Simulation summary

According to GGA-PBEsol, Mg3ZnS4 (Pm-3m) has a longitudinal speed of sound in a polycrystal of 6.904 km/s, a transverse speed of sound in a polycrystal of 4.075 km/s and an elastic Debye temperature of 522.9 K.
According to GGA-PBE, YScGaN3 (Imm2) has a volume of 12 Å³ per atom.